With r2SCAN, against HSE06's band edges, we obtain for iodine in an interstitial position in Al2SiTe in I-42d, No. 122 a donor energy level below the bottom of the conduction band of 0.46 eV, an acceptor ionisation energy (EA − EV) of 1.13 eV and an ionisation energy of the defect's deepest level with respect to the closer band edge of 0.46 eV.

Calculations on Na2MgSnTe4 in C2, No. 5 with r2SCAN+rVV10 yield a bulk modulus of 17 GPa.

Calculations on BaBiHf7O16 in P1, No. 1 with r2SCAN meta-GGA yield a maximum atomic magnetic moment μ_max of 0.14 Bohr magnetons and a magnetization of 0.04 T.

Calculations on Mo3N2 in Fddd, No. 70 with r2SCAN+rVV10 yield a ΔHf of -0.4 eV/atom.

Calculations on (NH4)2PtCl6 in Fm-3m, No. 225 with HSE06 hybrid DFT yield a theoretical band gap Eg of 3.0 eV.

Calculations on CuMgO2 in Cmme, No. 67 with r2SCAN meta-GGA yield a shear modulus of 90 GPa and an elastic modulus of 227 GPa.

With r2SCAN meta-GGA, we obtain for the (10-1) surface of Ti6ON5 in C2/m a vacuum work function of 2.6 eV.

With r2SCAN+rVV10, we obtain for the (321) facet of SrMg in Pm-3m, No. 221 a vacuum work function of 2.8 eV.

With RPBE, we obtain for the (10-10) facet of InZr3N2 in P6_3/mmc, No. 194 a DFT (RPBE) adsorption energy for H* of -0.58 eV.

With HSE06 hybrid DFT, we obtain for Ba8La15RhO32 in R-3m, No. 166 a density of 5.66 g cm⁻³ and an energy above the convex hull of competing phases of 41 meV/atom.

Calculations on Ag2HgGeTe4 in I-42m with r2SCAN+rVV10 yield a bulk modulus of 46 GPa.

With r2SCAN meta-GGA, we obtain for ordered Ga1.5Al0.5O3 in R-3, No. 148 a magnetic moment per atom of 0.0 μ_B/atom.